{"formula": "stannite Cu2ZnSiTe4", "xc": "r²SCAN+rVV10", "minimum phonon wavenumber over q = 0 optical modes and cell-doubling modes (r²SCAN with a dispersion correction) [cm⁻¹]": 39}
{"formula": "CsBaP", "sg": "P4/nmm", "case": "element: Ba", "xc": "r²SCAN+rVV10", "minimum phonon wavenumber over q = 0 optical modes and cell-doubling modes (r²SCAN with a dispersion correction) [cm⁻¹]": -5}